crystal; space group; theory; result
Li6BN3; No. 8; r2SCAN meta-GGA; ΔE_f -0.68 eV per atom
Ti6Co8Ge3Si3; No. 156; r2SCAN meta-GGA; atomic volume 13.2 A^3/atom
DyAgS2; No. 166; vdW-DF3-opt2; atomic volume 20.9 A^3/atom
FePt2Zn; No. 123; r2SCAN meta-GGA; magnetic moment per atom 0.00 μ_B/atom
Ni4CoO8; No. 12; r2SCAN+U; ΔE_f -0.93 eV per atom
Co3Si; No. 194; DFT (PBE); magnetic moment per atom 0.00 μ_B/atom
KBe4AsSe3; No. 38; HSE06 hybrid DFT; calculated band gap 3.09 eV
In2Nb3Tc3Te6; No. 174; r2SCAN+rVV10; "theoretical density 7.32 g cm⁻³; energy relative to competing phases 47 meV atom⁻¹; E_coh per atom 4.71 eV per atom"